Calculated properties

| crystal | method | energy from the start [eV] |
|---|---|---|
| HfO2: monoclinic HfO2 with 1 C, 1 N and 1 H added, and 1 O removed, structure a4e606 | PBEsol | -0.87 |